According to r2SCAN meta-GGA, the monoclinic RhBi$_{2}$ (001) surface (Bi termination above Bi and Rh) has a surface energy of 0.76 J m⁻².

According to r2SCAN meta-GGA, the orthorhombic Ti$_{4}$ZnN$_{2}$ (130) surface (Cmcm) (Zn termination above 3 Ti) has a surface energy of 1.91 J m⁻².

According to r²SCAN+rVV10, the (001) surface of Y5PtBi2 (Pnma) (ending in 2 Y over Y) has a surface energy of 1.01 J m⁻².

At the r2SCAN meta-GGA level, the (100) surface of Ca2Ge3O8 (C2/m) (ending in Ca over 4 O) shows a surface energy of 1.11 J m⁻².

At the r²SCAN+rVV10 level, the cubic Sr$_{3}$LaP$_{3}$ (110) surface (P2$_{1}$3) (P termination above SrLaP$_{2}$) shows a surface energy of 1.07 J m⁻².

At the r2SCAN meta-GGA level, the orthorhombic DyMnB$_{4}$ (110) surface (Pbam) (DyB termination above B) shows a surface energy of 2.93 J m⁻².

According to r2SCAN meta-GGA, the ε-AuSn$_{2}$ (001) surface (Sn termination above Au) has a surface energy of 0.58 J m⁻².

According to r2SCAN meta-GGA, the tetragonal BiCu$_{3}$Se$_{4}$ (102) surface (I$\bar{4}$2m) (Se termination above BiCu$_{3}$Se$_{2}$) has a surface energy of 0.28 J m⁻².

According to r²SCAN+rVV10, the monoclinic In$_{4}$Te$_{3}$Se (10$\bar{1}$) surface (P2/c) (In$_{4}$Te$_{3}$Se termination above In$_{4}$Te$_{3}$Se) has a surface energy of 0.33 J m⁻².

According to r2SCAN meta-GGA, the (10-11) surface of Sc8CO3N3 (R-3m) (ending in half a plane of O2N over 4 Sc) has a surface energy of 2.19 J m⁻².

According to r2SCAN meta-GGA, the monoclinic Ca$_{4}$RhAg (110) surface (C2/c) (Ag termination above Ca) has a surface energy of 0.56 J m⁻².

According to r2SCAN meta-GGA, the (111) surface of YAg2In (Fm-3m) (ending in half a plane of In over Ag) has a surface energy of 1.27 J m⁻².

According to r2SCAN meta-GGA, the (10-10) surface of MoSn2 (P6222) (ending in half a plane of Mo2Sn4 over Sn) has a surface energy of 1.19 J m⁻².

At the r²SCAN+rVV10 level, the monoclinic KOH·4H$_{2}$O (010) surface (P2$_{1}$/c) (H termination above H and O) shows a surface energy of 0.34 J m⁻².

According to r2SCAN meta-GGA, the orthorhombic molybdenum mononitride (100) surface (Pnma) (N termination above 2 Mo) has a surface energy of 2.81 J m⁻².

At the r²SCAN+rVV10 level, the tetragonal InAlSb$_{2}$ (001) surface (P$\bar{4}$m2) (a half layer of In termination above Sb) shows a surface energy of 0.78 J m⁻².